Relaxed structures from a DFT study of Ir(CH2CHCH2)3 adsorbed on Ir(111) precovered with 5.6 CO per nm²

They can include metastable forms and reference structures, such as a clean host or a free molecule. Learned potentials proposed many of the starting structures, and made any amorphous part.

A slab (C18H15Ir151O9), relaxed in rev-vdW-DF2 with the first 100 atoms held:
193
Lattice="13.643 0 0 -6.8215 11.8152 0 0 0 32.5" pbc="T T F"
Ir 1.364 0.788 6
Ir 4.093 0.788 6
Ir 6.821 0.788 6
Ir 9.55 0.788 6
Ir 12.279 0.788 6
Ir 0 3.151 6
Ir 2.729 3.151 6
Ir 5.457 3.151 6
Ir 8.186 3.151 6
Ir 10.914 3.151 6
Ir -1.364 5.514 6
Ir 1.364 5.514 6
Ir 4.093 5.514 6
Ir 6.822 5.514 6
Ir 9.55 5.514 6
Ir -2.729 7.877 6
Ir 0 7.877 6
Ir 2.729 7.877 6
Ir 5.457 7.877 6
Ir 8.186 7.877 6
Ir -4.093 10.24 6
Ir -1.364 10.24 6
Ir 1.364 10.24 6
Ir 4.093 10.24 6
Ir 6.822 10.24 6
Ir 0 0 8.228
Ir 2.729 0 8.228
Ir 5.457 0 8.228
Ir 8.186 0 8.228
Ir 10.914 0 8.228
Ir -1.364 2.363 8.228
Ir 1.364 2.363 8.228
Ir 4.093 2.363 8.228
Ir 6.822 2.363 8.228
Ir 9.55 2.363 8.228
Ir -2.729 4.726 8.228
Ir 0 4.726 8.228
Ir 2.729 4.726 8.228
Ir 5.457 4.726 8.228
Ir 8.186 4.726 8.228
Ir -4.093 7.089 8.228
Ir -1.364 7.089 8.228
Ir 1.364 7.089 8.228
Ir 4.093 7.089 8.228
Ir 6.821 7.089 8.228
Ir -5.457 9.452 8.228
Ir -2.729 9.452 8.228
Ir 0 9.452 8.228
Ir 2.729 9.452 8.228
Ir 5.457 9.452 8.228
Ir 0 1.575 10.456
Ir 2.729 1.575 10.456
Ir 5.457 1.575 10.456
Ir 8.186 1.575 10.456
Ir 10.914 1.575 10.456
Ir -1.364 3.938 10.456
Ir 1.364 3.938 10.456
Ir 4.093 3.938 10.456
Ir 6.822 3.938 10.456
Ir 9.55 3.938 10.456
Ir -2.729 6.301 10.456
Ir 0 6.301 10.456
Ir 2.729 6.301 10.456
Ir 5.457 6.301 10.456
Ir 8.186 6.301 10.456
Ir -4.093 8.665 10.456
Ir -1.364 8.665 10.456
Ir 1.364 8.665 10.456
Ir 4.093 8.665 10.456
Ir 6.821 8.665 10.456
Ir -5.457 11.027 10.456
Ir -2.729 11.027 10.456
Ir 0 11.027 10.456
Ir 2.729 11.027 10.456
Ir 5.457 11.027 10.456
Ir 1.364 0.788 12.684
Ir 4.093 0.788 12.684
Ir 6.821 0.788 12.684
Ir 9.55 0.788 12.684
Ir 12.279 0.788 12.684
Ir 0 3.151 12.684
Ir 2.729 3.151 12.684
Ir 5.457 3.151 12.684
Ir 8.186 3.151 12.684
Ir 10.914 3.151 12.684
Ir -1.364 5.514 12.684
Ir 1.364 5.514 12.684
Ir 4.093 5.514 12.684
Ir 6.822 5.514 12.684
Ir 9.55 5.514 12.684
Ir -2.729 7.877 12.684
Ir 0 7.877 12.684
Ir 2.729 7.877 12.684
Ir 5.457 7.877 12.684
Ir 8.186 7.877 12.684
Ir -4.093 10.24 12.684
Ir -1.364 10.24 12.684
Ir 1.364 10.24 12.684
Ir 4.093 10.24 12.684
Ir 6.822 10.24 12.684
Ir 2.721 0.019 14.911
Ir 5.46 0.004 14.887
Ir 8.188 0.006 14.894
Ir -1.367 2.371 14.896
Ir 1.368 2.36 14.894
Ir 4.084 2.356 14.902
Ir 6.838 2.37 14.931
Ir 9.536 2.362 14.904
Ir -2.718 4.728 14.929
Ir -0.018 4.728 14.908
Ir 2.727 4.733 14.894
Ir 5.462 4.721 14.897
Ir 8.179 4.714 14.908
Ir -4.088 7.082 14.898
Ir -1.371 7.074 14.909
Ir 1.374 7.093 14.933
Ir 4.076 7.086 14.907
Ir 6.82 7.093 14.895
Ir -2.731 9.448 14.891
Ir 0.011 9.441 14.906
Ir 2.724 9.441 14.902
Ir 8.163 9.445 14.91
Ir 5.466 9.457 14.928
Ir 4.096 11.809 14.9
Ir 6.81 11.802 14.903
Ir 0 1.571 17.047
Ir 10.916 1.578 17.047
Ir 1.366 3.941 17.046
Ir 4.092 3.932 17.043
Ir 5.46 6.3 17.045
Ir 8.186 6.298 17.048
Ir 2.731 11.026 17.048
Ir 5.442 1.551 17.064
Ir 9.545 3.934 17.064
Ir -0.005 6.301 17.071
Ir -4.078 8.692 17.057
Ir -1.379 8.69 17.068
Ir 4.09 8.664 17.062
Ir -5.443 11.027 17.067
Ir -2.726 11.024 17.063
Ir -0.025 11.03 17.056
Ir 2.726 1.578 17.313
Ir 8.195 1.553 17.306
Ir -1.35 3.922 17.303
Ir 6.811 3.959 17.306
Ir -2.74 6.332 17.308
Ir 2.74 6.279 17.302
Ir 6.835 8.645 17.298
Ir 1.355 8.691 17.299
Ir 5.45 11.053 17.305
C 8.333 1.385 19.134
C 2.578 1.823 19.129
C -1.238 3.746 19.135
C 6.686 4.063 19.14
C 2.848 6.057 19.13
C -2.883 6.407 19.138
C 6.832 8.404 19.124
C 1.45 8.809 19.132
C 5.393 11.199 19.141
H 4.478 0.092 19.745
H -2.309 9.345 19.892
H -4.453 10.542 19.934
O 8.421 1.275 20.285
O 2.464 2.017 20.267
O -1.167 3.631 20.285
O 6.598 4.115 20.294
O 2.915 5.905 20.276
O -2.983 6.451 20.293
O 6.812 8.232 20.27
O 1.555 8.874 20.284
O 5.365 11.297 20.295
C 5.179 0.086 20.584
C -1.617 9.464 20.733
H 5.632 1.051 20.823
C -0.942 10.705 20.897
C -4.545 10.628 21.023
H -1.145 8.547 21.089
H -4.071 8.518 21.348
H 0.02 10.745 21.41
H -5.202 11.428 21.371
C -4.345 9.466 21.814
Ir -2.671 10.78 22.201
H 3.922 1.65 22.648
H 6.215 0.497 23.187
C 3.483 0.821 23.204
C -4.264 9.613 23.226
H 2.418 0.928 23.422
H -4.917 10.335 23.724
C -1.202 11.548 23.693
H -3.975 8.751 23.829
C 4.282 0.028 24.073
H -0.631 10.828 24.282
H -2.997 11.318 24.913
